{"compound": "TaPt5Cu2", "space_group": "I4/mmm", "method": "r2SCAN meta-GGA", "colour CIELAB (L*)": 81, "colour CIELAB (a*)": 2, "colour CIELAB (b*)": -2, "colour CIELAB (C*)": 3}
{"compound": "Sc8OsAg2", "space_group": "C2/m", "method": "r2SCAN meta-GGA", "colour CIELAB (L*)": 74, "colour CIELAB (a*)": -1, "colour CIELAB (b*)": 1, "colour CIELAB (C*)": 1}
{"compound": "MgMoRu2", "space_group": "Fm-3m", "method": "r2SCAN meta-GGA", "colour CIELAB (L*)": 85, "colour CIELAB (a*)": -1, "colour CIELAB (b*)": -2, "colour CIELAB (C*)": 2}
{"compound": "Bi2Pd3RhO8", "space_group": "P-1", "method": "r2SCAN meta-GGA", "colour CIELAB (L*)": 60, "colour CIELAB (a*)": 0.00, "colour CIELAB (b*)": -2, "colour CIELAB (C*)": 2}
{"compound": "Ni3RhB2", "space_group": "C2/m", "method": "r2SCAN meta-GGA", "colour CIELAB (L*)": 76, "colour CIELAB (a*)": 2, "colour CIELAB (b*)": 2, "colour CIELAB (C*)": 3}
{"compound": "Sc4SiCSb", "space_group": "Cmcm", "method": "r2SCAN meta-GGA", "colour CIELAB (L*)": 72, "colour CIELAB (a*)": -1, "colour CIELAB (b*)": 3, "colour CIELAB (C*)": 3}
{"compound": "LiV6O13", "space_group": "C2/m", "method": "r2SCAN+U", "colour CIELAB (L*)": 49, "colour CIELAB (a*)": 3, "colour CIELAB (b*)": 1, "colour CIELAB (C*)": 3}
{"compound": "ZnGa", "space_group": "Cmcm", "method": "r2SCAN meta-GGA", "colour CIELAB (L*)": 94, "colour CIELAB (a*)": -1, "colour CIELAB (b*)": -1, "colour CIELAB (C*)": 1}
{"compound": "CaHf4Rh5", "space_group": "P4/mmm", "method": "r2SCAN meta-GGA", "colour CIELAB (L*)": 69, "colour CIELAB (a*)": 9, "colour CIELAB (b*)": 7, "colour CIELAB (C*)": 12}
{"compound": "YMg2Ga3", "space_group": "P-3m1", "method": "r2SCAN meta-GGA", "colour CIELAB (L*)": 84, "colour CIELAB (a*)": 2, "colour CIELAB (b*)": -3, "colour CIELAB (C*)": 4}
{"compound": "Ba2Au3Sb", "space_group": "Fmmm", "method": "r2SCAN meta-GGA", "colour CIELAB (L*)": 71, "colour CIELAB (a*)": 5, "colour CIELAB (b*)": 3, "colour CIELAB (C*)": 6}
{"compound": "B20 cobalt monosilicide", "space_group": "P2_13", "method": "r2SCAN meta-GGA", "colour CIELAB (L*)": 72, "colour CIELAB (a*)": -3, "colour CIELAB (b*)": 1, "colour CIELAB (C*)": 3}
{"compound": "Sc2InN", "space_group": "Cmcm", "method": "r2SCAN meta-GGA", "colour CIELAB (L*)": 72, "colour CIELAB (a*)": 2, "colour CIELAB (b*)": 0.00, "colour CIELAB (C*)": 2}
{"compound": "Ca2RuIr3Ge4", "space_group": "P-4m2", "method": "r2SCAN meta-GGA", "colour CIELAB (L*)": 79, "colour CIELAB (a*)": -1, "colour CIELAB (b*)": 4, "colour CIELAB (C*)": 4}
{"compound": "MgRhIrSn", "space_group": "F-43m", "method": "r2SCAN meta-GGA", "colour CIELAB (L*)": 75, "colour CIELAB (a*)": 0.00, "colour CIELAB (b*)": 3, "colour CIELAB (C*)": 3}
{"compound": "Sc2HfAs2", "space_group": "P4/mbm", "method": "r2SCAN meta-GGA", "colour CIELAB (L*)": 73, "colour CIELAB (a*)": -2, "colour CIELAB (b*)": 5, "colour CIELAB (C*)": 6}
{"compound": "Sc2Pt2Ga", "space_group": "C2/c", "method": "r2SCAN meta-GGA", "colour CIELAB (L*)": 75, "colour CIELAB (a*)": 4, "colour CIELAB (b*)": 6, "colour CIELAB (C*)": 7}
{"compound": "LaCu4GeP2", "space_group": "P4/nmm", "method": "r2SCAN meta-GGA", "colour CIELAB (L*)": 76, "colour CIELAB (a*)": -3, "colour CIELAB (b*)": -4, "colour CIELAB (C*)": 5}
{"compound": "Zr8Ga2C3N3", "space_group": "P-3m1", "method": "r2SCAN meta-GGA", "colour CIELAB (L*)": 79, "colour CIELAB (a*)": -2, "colour CIELAB (b*)": 8, "colour CIELAB (C*)": 9}
{"compound": "Pd3Zn2In2", "space_group": "C2/m", "method": "r2SCAN meta-GGA", "colour CIELAB (L*)": 79, "colour CIELAB (a*)": 7, "colour CIELAB (b*)": 13, "colour CIELAB (C*)": 15}
{"compound": "SrCaZn", "space_group": "P4/nmm", "method": "r2SCAN meta-GGA", "colour CIELAB (L*)": 88, "colour CIELAB (a*)": -4, "colour CIELAB (b*)": 19, "colour CIELAB (C*)": 20}
{"compound": "ScHf3Fe4", "space_group": "R-3m", "method": "r2SCAN meta-GGA", "colour CIELAB (L*)": 76, "colour CIELAB (a*)": 6, "colour CIELAB (b*)": 0.00, "colour CIELAB (C*)": 6}
{"compound": "SrPtSn2", "space_group": "Immm", "method": "r2SCAN meta-GGA", "colour CIELAB (L*)": 74, "colour CIELAB (a*)": 1, "colour CIELAB (b*)": 2, "colour CIELAB (C*)": 2}
{"compound": "Sr3Au4In2", "space_group": "C2/m", "method": "r2SCAN meta-GGA", "colour CIELAB (L*)": 80, "colour CIELAB (a*)": -3, "colour CIELAB (b*)": 5, "colour CIELAB (C*)": 6}